First-principles data

Compound; Symmetry; Theory; Remark; ΔHf [eV atom⁻¹]
Ti3Mn2Fe; P4/mmm; PBEsol; -; -0.35
ZrTa2C2; Immm; LDA; doubtful: it includes the strain energy of another functional's geometry; -0.72
Cu2Al3; P-3m1; r2SCAN-L; -; -0.18
Ta4MnCo; I422; PBEsol; -; -0.14
Ag2In2TeS3; C2; PBEsol; -; -0.37
TaAlPt3; Cmcm; HSE06; -; -0.96
Pt2CuZn; I4/mmm; PBEsol; -; -0.37
In2H2O2SeS; Pm; LDA; doubtful: it includes the strain energy of another functional's geometry; -1.13